Simulation summary

DFT (PBEsol) predicts that orthorhombic InBAsP [Pmn21, No. 31] has a lattice constant a of 3.691 Å, a cell parameter along the b axis of 7.598 Å, a c-axis length of 5.325 Å, a ρ of 5.149 g/cc, a ⟨d_NN⟩ of 2.125 Å and a shortest interatomic distance d_min of 1.952 Å.
LAK gives tetragonal Ba4Zr2SnPbO12 [I4/mmm, No. 139] a calculated electronic band gap of 1.85 eV.
DFT (PBE) predicts that indium-site tungsten in rhombohedral AlInO3 [R3c, No. 161] (1 in every 8 substituted) has a total spin magnetic moment of the cell of 2.926 μ_B and a maximum spin magnetic moment on a single atom of 2.294 μ_B.
PET-MAD-S 1.6 (machine-learned potential) predicts that orthorhombic WMo2(001) [Fmmm, No. 69] (film 6.7 angstroms in thickness) has a surface energy of 3.01 J m⁻².
DFT (PBEsol) gives silicon-site boron (site 3 of 5) in trigonal SnSi5Ge6 [P3m1, No. 156] (1 in every 15 substituted) (remark: doubtful: it includes the strain energy of another functional's geometry) a substitutional energy of 0.63 eV.
HSE06 hybrid DFT predicts that rhombohedral ZnInAlS4 [R3m, No. 160] has a calculated electronic band gap of 2.30 eV.
r2SCAN meta-GGA gives cubic LiIn(110) [Pm-3m, No. 221] (film 9.4 angstroms in thickness) a workfunction of 3.46 eV.
DFT (PBE) predicts that monoclinic Pb4S3Te [C2/m, No. 12] has a calculated smallest valence-to-conduction band gap at the same k-point of 0.609 eV.
DFT (PBEsol) gives the (110) surface of TiWRh2 [P4/mmm] (9.8 Å film) a ⟨d_NN⟩ of 2.599 Å, a slab thickness between the outermost nuclei of 8.365 Å and a shortest interatomic distance d_min of 2.498 Å.
PET-MAD-S 1.6 (machine-learned potential) predicts that orthorhombic Mg2Ge2C2SeS [Fmm2, No. 42] has a bulk modulus of 85 GPa.
WC gives monoclinic Ni3Al4 [C2/m, No. 12] a DOS near E_F (about ±0.2 eV) of 0.507 states/eV per atom.
PBE+D3(BJ) predicts that a sheet of WTe2 [Pmn21] (1 layer) has a ⟨d_NN⟩ of 2.742 Å, a z_max − z_min of the atomic positions of 4.187 Å, a lattice constant a of 3.443 Å and a cell parameter along the b axis of 6.256 Å.
PW91 predicts that the (010) surface of IrPtSi2 [P21/m] (3.5 Å film) has a DOS near E_F (about ±0.2 eV) of 0.507 states/eV per atom.
WC gives the (0001) surface of Co3Ga [P63/mmc] (6.1 Å film) (remark: doubtful: it includes the strain energy of another functional's geometry) a surface energy of 2.14 J m⁻².
DFT (PBE) predicts that scheelite-type zirconium silicate(001) (film 5.3 angstroms in thickness) has an IP of 7.33 eV.
DFT (PBE) gives a neutral vacant palladium site in tetragonal PdIn [P4/mmm, No. 123] (in-plane strain: +1% biaxial, plane: (001), cell size: 32 atoms, μ_In at the In-rich limit) a formation energy E_f of -0.11 eV.
DFT (PBE) gives a neutral vacant scandium site in rock salt scandium antimonide [Fm-3m, No. 225] (32-atom simulation cell) an avg. 1NN radial relaxation around the defect (+ outward, − inward) of -0.043 Å and a maximum host-atom displacement of 0.043 Å.
DFT-LDA predicts that rhombohedral SrCu4As2(10-10) [R-3m, No. 166] (film 3.6 angstroms in thickness) (remark: doubtful: it includes the strain energy of another functional's geometry) has a surface energy of 1.42 J m⁻².
PBE+D3 predicts that a (001) film of AgCl (about 11 Å thick, with Na for the outermost Ag) has a calculated electronic band gap of 1.80 eV.
MS2 gives orthorhombic Ta2NbC3 [Immm, No. 71] a calculated electronic band gap of 0.00 eV.
DFT (PBE) predicts that rock salt cadmium sulphide(001) (film 16.2 angstroms in thickness) (remark: doubtful: it includes the strain energy of another functional's geometry) has a surface energy of 0.18 J m⁻².
DFT (PBEsol) gives hexagonal Mn3Ge [P63/mmc, No. 194] a formation enthalpy of -0.08 eV/atom.
DFT (PBE) predicts that a thin (110)-oriented layer of CoFe (thickness of about 8 Å, with substitution of the outermost Fe by Al) has a workfunction of 4.69 eV.
r2SCAN meta-GGA gives monoclinic La4Y2O9(001) [C2/m, No. 12] (film 8.8 angstroms in thickness) (remark: doubtful: it includes the strain energy of another functional's geometry) a surface energy of 0.69 J m⁻².